Simulation summary

r2SCAN+rVV10 gives Nb2SiTe4 (P21/c) a Si–Te nearest-neighbor distance of 2.71 Å and a Nb–Si nearest-neighbor distance of 2.76 Å.